Simulation summary

| Crystal | Space group | Case | Functional | Remark | Result |
|---|---|---|---|---|---|
| gaseous InF3(CO) | - | name: carbonyltrifluoroindium | ωB97M-V//ωB97X-D3(BJ) | - | cation relaxation energy (E_rearranged − E_neutral geometry) -1.80 eV |
| reaction HN(CH3)2* → N(CH3)2* + H* on Si-terminated tetragonal MoSi2(112) precovered with 2.4 N(CH3)2 per nm² | - | supercell area of 1.24 nm² | rev-vdW-DF2 | this method missed its lab check on clean surfaces' barriers; any barrier to entering the layer is left out | apparent activation barrier, referenced to the gas-phase reactant -0.23 eV |
| Br-covered TiN(100) at a coverage of 2.8 Br atoms/nm², starting from the clean surface | - | reaction 1/2 Br2(g) → Br(surface), 0.71 nm² supercell | rev-vdW-DF2//r²SCAN+rVV10 | not checked against measurements | coverage-averaged reaction energy, 0 → this coverage -2.08 eV; mean energy change of the reaction on going from 1.4 nm⁻² to this coverage -1.97 eV |
| NH3 on the bare platinum (111) surface | - | molecular adsorbate, areal density 0.94 nm⁻² | r²SCAN+rVV10 | - | shortest bond length between an N atom of the adsorbate and an Pt atom of the surface 2.10 Å; largest change in N-H bond length on adsorption 0.003 Å |
| amorphous Al2O3 on amorphous SiO2 | - | O atom (bonded to 3 Al at 1.75 to 1.88 Å; 4.2 Å from the defect's centre; 5.3 Å into the amorphous Al2O3 from the interface) at interstitial H (charge +1; 5.1 Å into the amorphous Al2O3 from the interface) in a stack | PBEsol ΔSCF on HSE06 geometries | atoms' shifts narrowly missed their lab check; one small model of the interface; includes a wider rearrangement of the stack | O 1s chemical shift relative to the same atom in the absence of the defect 0.38 eV; initial-state part of the defect-induced O 1s BE shift (same atom, with vs. without the defect) 0.36 eV; screening part of the defect-induced O 1s core-level shift (same atom, with vs. without the defect) 0.02 eV |
| the intermediate in the aqueous cleavage of the Si-O bond of SiH-O at a corner of the cage Si4O6, whose other corners bear H (a cluster model of hydrogen silsesquioxane) by acid hydrolysis with H3O⁺ | - | 3 further explicit waters, etchant at 1 mol/L, associative path; at this point: adduct | B3LYP-D4/C-PCM | - | Si–O_LG distance (LG: leaving group) 1.797 Å |
| Ru(0001) (clean surface) | - | Cl atom (bonded to 3 Ru of the surface; one of 2 alike) of the adsorbed product of the step WCl4* → WCl3* + Cl* (earlier: WCl5 dissociates at its bond to Cl), coverage 0.99 × 10¹⁴ cm⁻² | r²SCAN ΔSCF on r²SCAN+rVV10 geometries | not checked against measurements; the product may have lower forms | Cl 2p3/2 BE shift (after adding the work function of the surface without adsorbates, reference: Cl attached to H in HCl vapor) -3.50 eV; Cl 2p3/2 binding-energy shift excluding final-state relaxation, relative to Cl bound to H in gaseous HCl and aligned to the vacuum level by adding the adsorbate-free work function 0.99 eV; final-state relaxation contribution to the Cl 2p3/2 chemical shift from chlorine bonded to hydrogen in the free HCl molecule, vacuum-referenced by adding the adsorbate-free surface's work function -4.49 eV |
| gaseous OsMe4 | - | name: tetramethylosmium | binary-encounter-Bethe (BEB) theory on Hartree-Fock orbitals with an ωB97M-V threshold | not checked against measurements; Hartree-Fock's electronic state may differ from DFT's | electron-impact total ionization cross section (TICS) at 8 eV 0.285 Å²; electron-impact total ionization cross section (TICS) at 10 eV 1.10 Å²; electron-impact total ionization cross section (TICS) at 12 eV 1.84 Å²; electron-impact total ionization cross section (TICS) at 15 eV 3.73 Å²; electron-impact total ionization cross section (TICS) at 20 eV 8.20 Å²; electron-impact total ionization cross section (TICS) at 30 eV 14.1 Å² |
| Rh2Sb | Pnma | r2SCAN-optimized geometry with lattice parameters b < a < c | r²SCAN + spin-orbit coupling + Boltzmann transport with a constant mean free path | the same calculation in r2SCAN missed its lab check | weak-field ordinary Hall coefficient at 295 K with the magnetic field along the a axis 0.012 ×10⁻¹⁰ m³/C; ordinary Hall coefficient R0 at 295 K in a weak field parallel to b (negative for electron-like carriers) 9.80 ×10⁻¹⁰ m³/C; low-field ordinary Hall coeff. (295 K, B ∥ c, n-type negative) 3.71 ×10⁻¹⁰ m³/C; direction-averaged initial slope dρ_H/dB of the ordinary Hall resistivity at 295 K (negative if electron-like) 4.51 ×10⁻¹⁰ m³/C |
| reaction Al(CH3CH(CH2)CH3)3(g) + Ti(N(CH3)2)3Cp(g) → TiAl(s) + 5 CH3C(CH2)CH3(g) + 3 HCN(g) + 7/2 H2(g) | - | - | optB88-vdW//rev-vdW-DF2 | this method missed its lab check, putting depositions too far uphill | electronic energy change of the reaction, ΔE 8.17 eV; reaction free energy at 200 °C with each gas at 1 bar 0.20 eV; reaction free energy at 300 °C with each gas at 1 bar -1.22 eV; reaction free energy at 400 °C with each gas at 1 bar -2.64 eV |
| gas-phase dissociative electron attachment e⁻ + Re(NMe2) → Re + NMe2⁻ | - | - | r²SCAN-D4//ωB97X-D3(BJ) | not checked against measurements | thermochemical reaction threshold ΔE(0 K) 2.00 eV |
| HfZrO4 | P-1 | Al on Hf's site, an ordered alloy | r2SCAN | - | nearest-neighbour distance dNN of Al (neighbour: O), charge +1 1.82 Å; distance of the Al atom from the lattice site, charge +1 0.45 Å; nearest-neighbour distance dNN of Al (neighbour: O), charge 0 1.85 Å; distance of the Al atom from the lattice site, charge 0 0.34 Å |
| amorphous phase of In-Ga-Zn-O with 2:1:1 cation stoichiometry | - | O atom (bonded to 2 In and 2 Zn at 1.94 to 2.20 Å), defect-free, melt-quenched sample 6 | HSE06 on r²SCAN geometries | such values missed their lab check; a learned potential made the glass | C_Q (e²qQ/h) of ¹⁷O -0.94 MHz |
| glassy InGaZnO4 | - | In atom (bonded to 6 O; to 5 O without the defect; 3.83 Å from the defect) at interstitial H (charge -1; as H on metal; nearest metals Ga at 1.6 Å, Zn at 2.0 Å, Ga at 2.8 Å, In at 3.0 Å and Ga at 3.3 Å) | r2SCAN | such values missed their lab check, which had only other elements; a learned potential made the glass; usually not the lowest form at this charge; includes a lasting rearrangement of the glass | quadrupole coupling constant C_Q of ¹¹⁵In 232 MHz; asymmetry parameter η of the electric field gradient tensor 0.72 |
| O-site F dopant in amorphous InGaZnO (In/Ga/Zn = 3/1/2) | - | at an O site with original In–O bond lengths of 2.07, 2.13 and 2.15 Å, EF at the CBM, referenced to ½F2 and ½O2 | HISS | a learned potential made the glass; not checked against measurements; one site in one model | E_f (q = +1) -1.49 eV |
| c-In2O3 | - | Se incorporated on the O sublattice (Se_O), neutral defects at 1e20 cm⁻³ | HSE06 (partly with r²SCAN force constants) + T-matrix and Boltzmann transport | the same calculation in r2SCAN missed its lab check | average phonon-defect relaxation rate 1/τ at 0.5 THz, force-constant change only 0.044 ns⁻¹; average phonon-defect relaxation rate 1/τ at 1 THz, force-constant change only 0.72 ns⁻¹; average phonon-defect relaxation rate 1/τ at 1.5 THz, force-constant change only 4.3 ns⁻¹; average phonon-defect relaxation rate 1/τ at 2 THz, force-constant change only 21 ns⁻¹; average phonon-defect relaxation rate 1/τ at 3 THz, force-constant change only 88 ns⁻¹; average phonon-defect relaxation rate 1/τ at 4 THz, force-constant change only 81 ns⁻¹ |
| bare Si(100), with buckled dimers (p(2×2)) | - | C atom (bonded to 3 H and N; one of 4 alike) of intact adsorbed SiH2(NMe2)2, coverage 0.85 per nm² | r²SCAN ΔSCF on r²SCAN+rVV10 geometries | its lab check passed, but had no case like this; partly dissociated, with a bond stretched by over 18% | C 1s XPS binding energy referred to the vacuum level of the surface before adsorption and calibrated to a single measured peak 291.14 eV |
| amorphous Si52N56H16 (a model of Si-rich SiN:H at 13 at.% H concentration) | - | reaction Si-H + HF → Si-F + H2 of one molecule with one Si-H bond, mean of representative bonds, n = 3 | rev-vdW-DF2 on r²SCAN+rVV10 geometries | barely checked against measurements; the glass is a bond-switching model; probably about 0.2 eV too low, to judge by coupled cluster on molecules | ΔE‡ (relative to the separated gas molecule and glass) 1.19 eV; barrier height from the molecule's lowest-energy configuration adjacent to the bond 1.47 eV |
| Si22C22O33H66 model of organosilicate glass (SiCOH) with a methyl-to-silicon ratio of 1 | - | reaction Si-O + H2O → Si-OH + H-O of one molecule with one Si-O bond, one 1.65 Å bond screened for low saddle-point and product energies, nearest neighbours 3 O plus 1 C for the attacked Si and 2 Si for the leaving O, whose bond angle is 128° | transition-state theory on r²SCAN+rVV10 | not checked against measurements; the glass is a bond-switching model; no tunnelling or back reaction | log₁₀(k0/s⁻¹) at 25 °C, with the zero-point term absorbed into the prefactor k0 13.3; lg k at 400 °C (rate constant k in s⁻¹, reactant molecule already beside the bond) 1.4; log10 per-bond rate (s⁻¹, equilibrated with 1 bar of gas, 400 °C) -2.6; log₁₀(k0/s⁻¹) at 400 °C, with the zero-point term absorbed into the prefactor k0 12.2; lg k at 900 °C (rate constant k in s⁻¹, reactant molecule already beside the bond) 5.7; log10 per-bond rate (s⁻¹, equilibrated with 1 bar of gas, 900 °C) 0.7 |
| the gas-phase dissociative electron attachment e⁻ + TiF4(SMe2) → TiF3(SMe2)⁻ (as loosely held pieces) + F | - | - | B2GP-PLYP-D3(BJ)//ωB97X-D3(BJ) | not checked against measurements | thermochemical reaction threshold ΔE(0 K) 5.14 eV |
| amorphous phase of In-Ga-Zn-O with 4:2:3 cation stoichiometry | - | O atom (bonded to 2 In, 1 Ga and 1 Zn; 3.08 Å from the defect) at an O vacancy (charge 0; the missing O was bonded to 1 In, 1 Ga and 2 Zn; nearest metals Ga at 1.7 Å, Zn at 1.9 Å, Zn at 2.0 Å, In at 2.9 Å and Ga at 3.2 Å) | HSE06 on r²SCAN geometries | such values missed their lab check; a learned potential made the glass; the sign means little, as η is near 1 | C_Q (e²qQ/h) of ¹⁷O -2.73 MHz |
| single Cu atom adsorbed on the pristine β-Si3N4(0001) surface | - | - | transition-state theory on HSE06//r²SCAN+rVV10 with r²SCAN+rVV10's prefactor | the same calculation in r2SCAN+rVV10 missed its lab check on barriers; the surface is metastable, as it has a lower form | per-path rate constant for hopping in the lowest-barrier direction at 25 °C 980 s⁻¹; per-path rate constant for hopping in the lowest-barrier direction at 100 °C 79000 s⁻¹; per-path rate constant for hopping in the lowest-barrier direction at 250 °C 1.2e+07 s⁻¹; per-path rate constant for hopping in the lowest-barrier direction at 400 °C 1.9e+08 s⁻¹ |
| Ca+Zr co-substituted rocksalt AlN (cation-site fractions: 8.33% Ca, 8.33% Zr) | - | no applied stress, one SQS realization with cell contents Al40Ca4Zr4N48 | PBEsol | the same calculation in r2SCAN+rVV10 missed its lab check | relative energy (wurtzite phase = 0) 188.3 meV per formula unit |
| bare Cu(111) slab | - | reaction HfI4 → HfI3* + I* at a full inhibitor layer of 3-hexyne (bound by hexyne → C6H9* + ½ H2; 2.7 per nm²), less one molecule per cell,, surface cell area 1.48 nm² | r²SCAN+rVV10 | the inhibitors move aside, over an unknown barrier | dTS(Hf–I), reacting atoms 3.71 Å; dTS(I–Cu), reacting atoms 2.90 Å |
| indium zinc oxide (amorphous, 1 In per 1 Zn) | - | O atom (bonded to 3 In and 1 Zn; 2.93 Å from the defect) at an O vacancy holding one H (charge +1; as H on metal; the missing O was bonded to 2 In and 1 Zn; nearest metals In at 2.0 Å, Zn at 2.1 Å, In at 2.2 Å, In at 3.1 Å and Zn at 3.7 Å) | r2SCAN | not checked against measurements; a learned potential made the glass; without the cell's charged background, about 0.2 eV higher per unit of positive charge; with the core hole its sign may differ | initial-state chemical shift of the O 1s binding energy from its mean in the defect-free film 0.12 eV; defect-induced initial-state shift in the O 1s binding energy of the same atom 0.18 eV |
| amorphous phase of In-Ga-Zn-O with 2:1:3 cation stoichiometry | - | O atom (bonded to 1 In, 1 Ga and 1 Zn; 3.29 Å from the defect) at an O vacancy (charge 0; the missing O was bonded to 2 In, 1 Ga and 1 Zn; nearest metals Ga at 1.7 Å, In at 2.1 Å, In at 2.4 Å, Zn at 2.7 Å and Zn at 2.9 Å) | r2SCAN | not checked against measurements; a learned potential made the glass; it may ionize in a larger cell; with the core hole its sign may differ | initial-state chemical shift of the O 1s binding energy from its mean in the defect-free film -0.32 eV; defect-induced initial-state shift in the O 1s binding energy of the same atom 0.00 eV |
| non-crystalline Ta2O5 with 4.7 surface OH groups per square nanometer | - | reaction O-H* + Hf(NMe2)4 → O-Hf(NMe2)3* + HNMe2 (Hf(NMe2)4 = tetrakis(dimethylamido)hafnium) at a full inhibitor layer of butanethiol (bound by BuSH + OH* → C4H9S* + H2O; 3.1 per nm²), supercell area 1.27 nm², p_gas = 10 Pa | transition-state theory on HSE06-D3(BJ)//r²SCAN+rVV10 | not checked against measurements; from a constrained structure, not a true saddle; one patch of a glass that a learned potential made; the slab has a lower form; with estimated vibrations | log10 of the net turnover frequency in s⁻¹ at 150 °C, neglecting competing reactions -1.2; log10 of the net turnover frequency in s⁻¹ at 250 °C, neglecting competing reactions -2.3; log10 of the net turnover frequency in s⁻¹ at 350 °C, neglecting competing reactions -3.0 |
| reaction Si(OH)3-SiH3 + HF (Si-Si cleavage, aqueous, Si cluster model) | - | no further explicit waters, etchant at 1 mol/L, direct path with no adduct | LC-ωPBE-D3(BJ)/SMD//B3LYP-D4 | this method missed its lab check | Gibbs energy of activation at 25 °C taken as the largest increase from the reactants or any preceding minimum 166.1 kJ mol⁻¹; log10 of the pseudo-first-order Eyring rate constant per bond in s⁻¹ at 25 °C and 1 mol/L etchant -16.3 |
| PH3 adsorbed on bare Rh(111) | - | coverage 1.01 per nm², intact | r²SCAN+rVV10 | this method missed its lab check; at best metastable, as a reacted form is lower in r2SCAN+rVV10 | adsorption energy E_ads (negative = exothermic) -1.96 eV |
| transformation of HCl plus Si(OH)3(NHSiH3) into SiH3(NH2) plus SiCl(OH)3 under aqueous conditions | - | purely implicit solvation in pure water, undissociated molecules at 1 M | LC-ωPBE-D3(BJ)/SMD//B3LYP-D4 | checked against only a few measurements | change in Gibbs energy on reaction at 25 °C -25.6 kJ mol⁻¹ |
| B-O bond-breaking reaction in wet etching of borosilicate glass (modeled as a BF2-OSi(OH)3 cluster) by aqueous HF2⁻ | - | explicit solvation by 3 further H2O, 1 mol dm⁻³ etchant, by an associative mechanism | LC-ωPBE-D3(BJ)/SMD//B3LYP-D4 | this method missed its lab check; the change with temperature is unreliable; rough, as its top isn't a saddle; a lower path may exist | log10 of the pseudo-first-order Eyring rate constant per bond in s⁻¹ at 80 °C and 1 mol/L etchant -3.8 |
| gas-phase reaction Rh(hfac)(chd) + H2 → RhH(chd) + Hhfac | - | chd: 1,3-cyclohexadiene, hfac: hexafluoroacetylacetonato | transition-state theory on PBE0-D3(BJ) | not checked against measurements; the saddle lies below the separated products; oxidative addition wasn't searched | lg(k′/s⁻¹) at 200 °C and 100 Pa coreactant partial pressure, pseudo-first-order -9.9; lg(k′/s⁻¹) at 300 °C and 100 Pa coreactant partial pressure, pseudo-first-order -6.3; lg(k′/s⁻¹) at 400 °C and 100 Pa coreactant partial pressure, pseudo-first-order -3.7 |